DFT results

* free-standing (001) nanosheet of β-Ga₂O₃ (C2/m) containing 3 layers of cations, indices in the a, b, c = 12.2, 3.0, 5.8 Å setting, adsorbate-free: r2SCAN on r2SCAN+rVV10 geometries (remark: not checked against measurements; it may have no barrier to the lower form; only metastable) absolute electrostatic potential energy difference between the vacuum regions on either side of the slab 0.39 eV
* a free-standing (100) film of 8 cation layers cut from rock salt (Fm-3m) GaN, 2×2 cell, with 2 HF taken up on each face per 36 Å² cell: PBEsol on r2SCAN+rVV10 geometries (remark: not checked against measurements; the film left that phase as it relaxed, and what it became depends on the search; sensitive to the arrangement of H) absolute electrostatic potential energy difference between the vacuum regions on either side of the slab 0.01 eV